First-principles data

crystal	functional	remark	single-path hop rate of a step-attached adatom along the step foot at 25 °C [s⁻¹]	single-path hop rate of a step-attached adatom along the step foot at 100 °C [s⁻¹]	single-path hop rate of a step-attached adatom along the step foot at 250 °C [s⁻¹]	single-path hop rate of a step-attached adatom along the step foot at 400 °C [s⁻¹]
a single Au adatom at a close-packed step of Cu(100)	transition-state theory on RPBE with r2SCAN+rVV10's prefactor	the same calculation in r2SCAN+rVV10 missed its lab check on barriers	1.4e+08	9.8e+08	8.9e+09	3e+10